First-principles data

- wurtzite BeO (space group P6_3mc), point defect N_i, charge -1: DFT (r2SCAN) on-site IFC of N (softest axis) 18.8 eV/Å², N self-force constant in the principal direction of intermediate stiffness 36.3 eV/Å², largest eigenvalue of the on-site force-constant matrix of N 49.1 eV/Å²